Simulation summary

elemental rhodium (Rh) in Fm-3m, Mo solute atom at the (111) surface, unreconstructed stepped (332) slab, type-B close-packed step edge with a triangular microfacet, terraces 12.3 Å across, 8.0 Å of step per Mo atom; DFT-PBEsol (remark: the same calculation in r2SCAN+rVV10 missed its lab check); energy gain on moving from the preferred terrace site to the preferred step site (positive if more stable at the step) 0.45 eV; step energy change Δβ per unit length (Mo moved from terrace to step) -56 meV/Å; log₁₀(θ_step/θ_terrace) for the most favorable step and terrace sites in the dilute Boltzmann limit at 25 °C 7.6; log₁₀(θ_step/θ_terrace) for the most favorable step and terrace sites in the dilute Boltzmann limit at 200 °C 4.8; log₁₀(θ_step/θ_terrace) for the most favorable step and terrace sites in the dilute Boltzmann limit at 400 °C 3.3